According to r²SCAN+rVV10, NH2 adsorbed on the clean α-Al2O3(1-102) surface (adsorbed without dissociation, 0.82/nm²) has a distortion energy of the surface on adsorption of 0.27 eV, an adsorbate deformation energy of 0.09 eV, an interaction energy of adsorbate and substrate frozen in their adsorbed geometries of -1.92 eV, an adsorption energy contribution from nonlocal vdW correlation of -0.13 eV, a ΔZPE_ads of 0.14 eV and an ω_max of the adsorbate (harmonic) of 3546 cm-1. According to r²SCAN+rVV10, SiH2I2 adsorbate on a substrate-free WS2 monolayer (adsorbed without dissociation, 0.72/nm²) has a distortion energy of the surface on adsorption of 0.00 eV, an adsorbate deformation energy of 0.00 eV, an interaction energy of adsorbate and substrate frozen in their adsorbed geometries of -0.42 eV, an adsorption energy contribution from nonlocal vdW correlation of -0.33 eV, a ΔZPE_ads of 0.01 eV and an ω_max of the adsorbate (harmonic) of 2256 cm-1. According to r²SCAN+rVV10, NO on the chlorinated rutile TiO2(110) surface carrying 2.6 terminal and 2.6 bridging Cl atoms per nm² (adsorbed without dissociation, 0.87/nm²) has a distortion energy of the surface on adsorption of 0.06 eV, an adsorbate deformation energy of 0.00 eV, an interaction energy of adsorbate and substrate frozen in their adsorbed geometries of -0.62 eV, an adsorption energy contribution from nonlocal vdW correlation of -0.19 eV, a ΔZPE_ads of 0.05 eV and an ω_max of the adsorbate (harmonic) of 1933 cm-1. At the r²SCAN+rVV10 level, HBr on the SrO-terminated, hydroxylated tetragonal SrTiO3(001) surface (3.3 nm⁻² OH bridging two Sr atoms, 3.3 nm⁻² lattice OH) (adsorbed without dissociation, 0.83/nm²) (remark: the real surface's reconstruction is left out; the surface is metastable, as it has a lower form; at best metastable, as a reacted form is lower in r2SCAN+rVV10) shows a distortion energy of the surface on adsorption of 0.01 eV, an adsorbate deformation energy of 0.00 eV, an interaction energy of adsorbate and substrate frozen in their adsorbed geometries of -0.41 eV, an adsorption energy contribution from nonlocal vdW correlation of -0.16 eV, a ΔZPE_ads of 0.04 eV and an ω_max of the adsorbate (harmonic) of 2528 cm-1. According to r²SCAN+rVV10, CF4 adsorbed on bare β-Si3N4(0001) (coverage 0.67 per nm², intact) (remark: the surface is metastable, as it has a lower form; at best metastable, as a reacted form is lower in r2SCAN+rVV10) has a distortion energy of the surface on adsorption of 0.06 eV, an adsorbate deformation energy of 0.21 eV, an interaction energy of adsorbate and substrate frozen in their adsorbed geometries of -0.69 eV, an adsorption energy contribution from nonlocal vdW correlation of -0.21 eV, a ΔZPE_ads of 0.02 eV and an ω_max of the adsorbate (harmonic) of 1346 cm-1. According to r²SCAN+rVV10, hexafluorobutadiene adsorbed on aminated monoclinic HfO2(001), with 3.8 bridging NH2 and 3.8 bridging OH per nm² (adsorbed without dissociation, 0.95/nm²) (remark: the surface is metastable, as it has a lower form; at best metastable, as a reacted form is lower in r2SCAN+rVV10) has a distortion energy of the surface on adsorption of 0.02 eV, an adsorbate deformation energy of 0.03 eV, an interaction energy of adsorbate and substrate frozen in their adsorbed geometries of -0.65 eV and an adsorption energy contribution from nonlocal vdW correlation of -0.38 eV. According to r²SCAN+rVV10, methanol vapor adsorbed on unpassivated Nb(110) (adsorbed without dissociation, 0.81/nm²) (remark: at best metastable, as a reacted form is lower in r2SCAN+rVV10) has a distortion energy of the surface on adsorption of 0.09 eV, an adsorbate deformation energy of 0.05 eV, an interaction energy of adsorbate and substrate frozen in their adsorbed geometries of -1.19 eV, an adsorption energy contribution from nonlocal vdW correlation of -0.23 eV, a ΔZPE_ads of 0.03 eV and an ω_max of the adsorbate (harmonic) of 3484 cm-1. At the r²SCAN+rVV10 level, SiMe4 adsorbed on bare Pt(111) (coverage 0.94 per nm², intact) shows a distortion energy of the surface on adsorption of 0.00 eV, an adsorbate deformation energy of 0.03 eV, an interaction energy of adsorbate and substrate frozen in their adsorbed geometries of -0.70 eV and an adsorption energy contribution from nonlocal vdW correlation of -0.45 eV. At the r²SCAN+rVV10 level, HNMe2 adsorbed on AlN(0001), with three F for every four top Al atoms (adsorbed without dissociation, 1.00/nm²) (remark: the slab has an unscreened polarization field; a bond of the surface opens) shows a distortion energy of the surface on adsorption of 1.18 eV, an adsorbate deformation energy of 0.15 eV, an interaction energy of adsorbate and substrate frozen in their adsorbed geometries of -3.98 eV and an adsorption energy contribution from nonlocal vdW correlation of -0.30 eV. According to r²SCAN+rVV10, CO2 on Ge(100)-(2×1) bearing an OH–H pair on every dimer in the same-side (non-alternating) arrangement along the row (adsorbed without dissociation, 0.78/nm²) has a distortion energy of the surface on adsorption of 0.06 eV, an adsorbate deformation energy of 0.01 eV, an interaction energy of adsorbate and substrate frozen in their adsorbed geometries of -0.40 eV, an adsorption energy contribution from nonlocal vdW correlation of -0.14 eV, a ΔZPE_ads of 0.02 eV and an ω_max of the adsorbate (harmonic) of 2403 cm-1. At the r²SCAN+rVV10 level, hexafluorobutadiene adsorbed on bare MgO(100) (adsorbed without dissociation, 0.71/nm²) (remark: at best metastable, as a reacted form is lower in r2SCAN+rVV10) shows a distortion energy of the surface on adsorption of 1.26 eV, an adsorbate deformation energy of 3.69 eV, an interaction energy of adsorbate and substrate frozen in their adsorbed geometries of -6.11 eV and an adsorption energy contribution from nonlocal vdW correlation of -0.36 eV. At the r²SCAN+rVV10 level, MoO2Cl2 adsorbed on GaN(0001), with three Cl for every four top Ga atoms (coverage 0.95 per nm², intact) (remark: distant slab atoms move, so it may depend on the cell's size; the slab has an unscreened polarization field) shows a distortion energy of the surface on adsorption of 1.08 eV, an adsorbate deformation energy of 1.24 eV, an interaction energy of adsorbate and substrate frozen in their adsorbed geometries of -3.03 eV, an adsorption energy contribution from nonlocal vdW correlation of -0.46 eV, a ΔZPE_ads of 0.04 eV and an ω_max of the adsorbate (harmonic) of 1042 cm-1. At the r²SCAN+rVV10 level, SiH3(NMe2) adsorbed on fluorinated wurtzite ZnO(0001), with 5.6 bridging F per nm² (adsorbed without dissociation, 0.92/nm²) (remark: the slab has an unscreened polarization field; a bond of the surface opens) shows a distortion energy of the surface on adsorption of 1.74 eV, an adsorbate deformation energy of 1.94 eV, an interaction energy of adsorbate and substrate frozen in their adsorbed geometries of -5.44 eV and an adsorption energy contribution from nonlocal vdW correlation of -0.48 eV. At the r²SCAN+rVV10 level, MoCl5 over fluorinated c-Y2O3(111) (bixbyite, 3.1 F_br per nm²) (adsorbed without dissociation, 0.52/nm²) shows a distortion energy of the surface on adsorption of 2.05 eV, an adsorbate deformation energy of 1.82 eV, an interaction energy of adsorbate and substrate frozen in their adsorbed geometries of -7.20 eV, an adsorption energy contribution from nonlocal vdW correlation of -0.56 eV, a ΔZPE_ads of 0.03 eV and an ω_max of the adsorbate (harmonic) of 700 cm-1. At the r²SCAN+rVV10 level, Mo(CO)6 on bare, buckled-dimer Si0.5Ge0.5(100) with p(2×2) periodicity (adsorbed without dissociation, 0.82/nm²) (remark: one random arrangement of the alloy; at best metastable, as a reacted form is lower in r2SCAN+rVV10) shows a distortion energy of the surface on adsorption of 0.01 eV, an adsorbate deformation energy of 0.01 eV, an interaction energy of adsorbate and substrate frozen in their adsorbed geometries of -0.53 eV and an adsorption energy contribution from nonlocal vdW correlation of -0.39 eV. At the r²SCAN+rVV10 level, MeOH adsorbed on α-cristobalite SiO2(101) with 4.9 NH2 per nm² (adsorbed without dissociation, 0.61/nm²) (remark: the surface is metastable, as it has a lower form) shows a distortion energy of the surface on adsorption of 0.09 eV, an adsorbate deformation energy of 0.01 eV, an interaction energy of adsorbate and substrate frozen in their adsorbed geometries of -0.71 eV, an adsorption energy contribution from nonlocal vdW correlation of -0.16 eV, a ΔZPE_ads of 0.05 eV and an ω_max of the adsorbate (harmonic) of 3451 cm-1. At the r²SCAN+rVV10 level, hexafluoroacetylacetone (enol) adsorbed on bare Cu(100) (coverage 0.99 per nm², intact) shows a distortion energy of the surface on adsorption of 0.17 eV, an adsorbate deformation energy of 2.07 eV, an interaction energy of adsorbate and substrate frozen in their adsorbed geometries of -3.82 eV and an adsorption energy contribution from nonlocal vdW correlation of -0.73 eV. At the r²SCAN+rVV10 level, SiH2(NHtBu)2 adsorbed on hydroxylated bixbyite In2O3(111), with 3.4 bridging OH per nm² (adsorbed without dissociation, 0.56/nm²) (remark: at best metastable, as a reacted form is lower in r2SCAN+rVV10) shows a distortion energy of the surface on adsorption of 0.68 eV, an adsorbate deformation energy of 1.96 eV, an interaction energy of adsorbate and substrate frozen in their adsorbed geometries of -4.55 eV and an adsorption energy contribution from nonlocal vdW correlation of -0.85 eV. According to r²SCAN+rVV10, Cp2Ru on a clean Ru(10-10) surface (adsorbed without dissociation, 1.09/nm²) (remark: at best metastable, as a reacted form is lower in r2SCAN+rVV10) has a distortion energy of the surface on adsorption of 0.07 eV, an adsorbate deformation energy of 0.22 eV, an interaction energy of adsorbate and substrate frozen in their adsorbed geometries of -1.84 eV and an adsorption energy contribution from nonlocal vdW correlation of -0.72 eV. At the r²SCAN+rVV10 level, Si(CH3)3Cl/TaC(100) (clean surface) (adsorbed without dissociation, 0.78/nm²) (remark: at best metastable, as a reacted form is lower in r2SCAN+rVV10) shows a distortion energy of the surface on adsorption of 0.04 eV, an adsorbate deformation energy of 0.06 eV, an interaction energy of adsorbate and substrate frozen in their adsorbed geometries of -0.88 eV and an adsorption energy contribution from nonlocal vdW correlation of -0.45 eV. At the r²SCAN+rVV10 level, GaMe3 adsorbed on bare WC(0001), ending in W (adsorbed without dissociation, 1.14/nm²) (remark: at best metastable, as a reacted form is lower in r2SCAN+rVV10) shows a distortion energy of the surface on adsorption of 0.20 eV, an adsorbate deformation energy of 0.66 eV, an interaction energy of adsorbate and substrate frozen in their adsorbed geometries of -3.03 eV and an adsorption energy contribution from nonlocal vdW correlation of -0.64 eV. At the r²SCAN+rVV10 level, BMe3 adsorbed on bare monoclinic ZrO2(-111) (adsorbed without dissociation, 0.75/nm²) shows a distortion energy of the surface on adsorption of 0.25 eV, an adsorbate deformation energy of 1.13 eV, an interaction energy of adsorbate and substrate frozen in their adsorbed geometries of -2.77 eV and an adsorption energy contribution from nonlocal vdW correlation of -0.46 eV. According to r²SCAN+rVV10, PH3 on pristine cubic (zinc-blende) ZnS(110) (adsorbed without dissociation, 0.82/nm²) has a distortion energy of the surface on adsorption of 0.22 eV, an adsorbate deformation energy of 0.08 eV, an interaction energy of adsorbate and substrate frozen in their adsorbed geometries of -1.11 eV, an adsorption energy contribution from nonlocal vdW correlation of -0.16 eV, a ΔZPE_ads of 0.08 eV and an ω_max of the adsorbate (harmonic) of 2477 cm-1. At the r²SCAN+rVV10 level, Si(OEt)4 adsorbed on bare TiN(111), ending in Ti (adsorbed without dissociation, 0.68/nm²) (remark: the slab's magnetism is unchecked; the slab's magnetism is probably much exaggerated; at best metastable, as a reacted form is lower in r2SCAN+rVV10) shows a distortion energy of the surface on adsorption of 0.13 eV, an adsorbate deformation energy of 1.90 eV, an interaction energy of adsorbate and substrate frozen in their adsorbed geometries of -4.68 eV and an adsorption energy contribution from nonlocal vdW correlation of -0.89 eV. At the r²SCAN+rVV10 level, WCl6 adsorbed on Si(111), with one H on each top Si atom (coverage 0.87 per nm², intact) (remark: the gap nearly closes, so it's sensitive to the cell and method) shows a distortion energy of the surface on adsorption of 0.00 eV, an adsorbate deformation energy of 0.01 eV, an interaction energy of adsorbate and substrate frozen in their adsorbed geometries of -0.46 eV and an adsorption energy contribution from nonlocal vdW correlation of -0.30 eV. At the r²SCAN+rVV10 level, CoCp2 adsorbed on hydroxylated β-Ga2O3(010), with 5.8 terminal OH and 5.8 bridging OH per nm² (adsorbed without dissociation, 0.73/nm²) shows a distortion energy of the surface on adsorption of 0.19 eV, an adsorbate deformation energy of 0.05 eV, an interaction energy of adsorbate and substrate frozen in their adsorbed geometries of -1.23 eV and an adsorption energy contribution from nonlocal vdW correlation of -0.54 eV.